DFT results

PdCo3Ge2Si2 (Pm, no. 6)
functional: revPBE
ΔH_f: -0.28 eV atom⁻¹

Ba3Si4 (P4_2/mnm, no. 136), +1.5% biaxial strain in the (110) plane
functional: vdW-DF-C09
theoretical E_g: 0.00 eV

Ba2OCl2 (Cmmm, no. 65), on the lattice of Ba2OBr2
functional: PBE
average nearest-neighbor distance: 2.977 Å
average nearest-neighbor distance at the 12-coordinate Cl site: 3.631 Å

LiMgPt4 (P-6)
functional: PBE
frequency of the lowest Γ-point optical mode (negative values denote imaginary frequencies): 70.64 cm^-1

PbRuSe4 (Cmmm, no. 65)
functional: AM05
density of states within about 0.4 eV of the Fermi energy: 1.214 states/eV per atom
largest on-site spin moment: 0.006 Bohr magnetons

pyrite-type titanium dioxide (Pa-3, no. 205)
functional: PBEsol
ΔH_f: -2.91 eV atom⁻¹
experiment: TiO2 (rutile, P42/mnm): formation enthalpy -944 kJ/mol (298 K)

ordered TiGa0.5Al0.5 (Pmmm, no. 47), -1% biaxial strain in the (001) plane
functional: PET-OMAD-S (machine-learned potential)
volume: 15.3 Å3/atom

CaMg2Sb2 (P-3m1, no. 164), on the lattice of CaMg2Bi2
functional: PBE
average nearest-neighbor distance: 3.008 Å
average nearest-neighbor distance at the 7-coordinate Sb site: 3.115 Å

Ti5RuAlC3 (R3m, no. 160), +2% uniaxial strain along [0001]
functional: LDA
lattice parameter a: 2.983 Å
lattice parameter c: 47.63 Å
calculated density: 5.477 g/cc
average nearest-neighbor distance: 2.214 Å
shortest Al nearest-neighbour distance: 2.881 Å
longest Al–neighbour distance in the first coordination sphere: 2.983 Å

2H-silver aluminate, +3% biaxial strain in the (0001) plane
functional: WC
E_strained − E_unstrained: 20.75 meV per atom
direction-averaged in-plane stress σ_ip (positive for tension): 9.380 GPa

FeCo3PdNi3 (P-4m2, no. 115), +2.4% uniaxial strain along [001]
functional: LDA
density of states within about 0.2 eV of the Fermi energy: 1.176 states/eV per atom
spin polarization near the Fermi level: -65.84 %
largest on-site spin moment: 2.521 Bohr magnetons

HfSiGe2 (P-4m2, no. 115)
functional: r²SCAN
volume: 24.7 Å3/atom

Ga5AlP6 (Cm, no. 8)
functional: PBE
theoretical E_g: 1.36 eV

ordered HgCl0.5I0.5 (I4mm, no. 107), +1% uniaxial strain along [110]
functional: HSE06@PBE
theoretical E_g: 2.56 eV

EuH2 (europium(II) hydride) (Pnma, no. 62)
functional: SCAN
largest on-site spin moment: 6.616 Bohr magnetons

KHfPBr2 (P-6m2, no. 187)
functional: PET-MAD-S 1.6 (machine-learned potential)
remark: without LO-TO splitting
highest optical phonon frequency at Γ: 341 cm^-1

Hg3SeTe2 (P3m1, no. 156), -3.6% uniaxial strain along [0001], other dimensions held
functional: PET-OMAD-S (machine-learned potential)
E_strained − E_unstrained: 9.151 meV per atom
axial stress under uniaxial loading (tensile positive): -2.524 GPa

MoPb2 (P6_422, no. 181)
functional: PBEsol
volume: 21.4 Å3/atom

tetragonal tungsten disilicide, -1.5% biaxial strain in the (100) plane
functional: PBEsol
lattice parameter c: 7.697 Å
calculated density: 10.17 g/cc
average nearest-neighbor distance: 2.559 Å
shortest W nearest-neighbour distance: 2.572 Å
longest W–neighbour distance in the first coordination sphere: 2.592 Å
perpendicular strain ε_⊥ along the (100) normal: 0.797 %
experiment: unstrained WSi2 (C11, tetragonal, I4/mmm): a = 3.211, c = 7.829 Å; unstrained WSi2 (I4/mmm): density 9.8 g/cm³

WGe2 (tungsten digermanide) (I4/mmm, no. 139)
functional: PBE+SOC
density of states within about 0.2 eV of the Fermi energy: 0.276 states/eV per atom
Fermi-surface average of v_F: 4.475 10⁵ m/s

In3B5N8 (P3m1)
functional: PBE+D3(BJ)
volume: 11.4 Å3/atom

In2Sb2S3Te2Se, sheet
functional: PBEsol
remark: doubtful
ionization potential (IP): 5.03 eV

ordered ScTe0.5Se0.5 (R-3m, no. 166)
functional: PBEsol
remark: doubtful
Fermi-surface average of v_F: 3.472 10⁵ m/s

ordered InP0.5As0.5 (R3m, no. 160)
functional: LDA
lattice parameter a: 4.192 Å
lattice parameter c: 41.05 Å
calculated density: 5.353 g/cc
average nearest-neighbor distance: 2.552 Å

Pb4SnTe5 (I4/mmm)
functional: PBEsol
electron band mass: 0.12 m_0

Sc2NbVMg4Sb4 (C222, no. 21)
functional: PBEsol
net spin moment: 0.28 μB/atom

wurtzite zinc selenide (P6_3mc, no. 186), +3% biaxial strain in the (0001) plane
functional: Stillinger-Weber (force field)
frequency of the lowest Γ-point optical mode (negative values denote imaginary frequencies): 71.55 cm^-1

PbHf3Se8 (Cmmm)
functional: RPBE
density of states within about 0.4 eV of the Fermi energy: 0.429 states/eV per atom

Cd2ZnS2Se (Imm2), -2.4% uniaxial strain along [010]
functional: PBEsol
lattice parameter a: 4.069 Å
b: 11.87 Å
lattice parameter c: 5.890 Å
calculated density: 5.061 g/cc
average nearest-neighbor distance: 2.403 Å
shortest Zn nearest-neighbour distance: 2.308 Å

rhombohedral perovskite potassium niobate
functional: PBEsol
theoretical E_g: 2.34 eV

NiCu4Al2 (R3m, no. 160)
functional: EAM (force field)
remark: doubtful: it relaxed to a cell whose proportions differ from the given one's by over 8%
volume: 13.1 Å3/atom

ordered Sn0.5Ge0.5O2 (Cmmm, no. 65)
functional: PBEsol
volume: 11.1 Å3/atom